Simulation summary

| formula | space group | system | method | result |
|---|---|---|---|---|
| LiBaBi | P-6m2 | (11-20) surface, 12.1 Å film | HSE | calculated VBM–CBM gap 0.44 eV |
| TiCuAl3 | P3m1 | zinc substitutional on copper, 1 in 6 | PET-MAD-S 1.6 (machine-learned potential) | ΔE_sub 0.34 eV |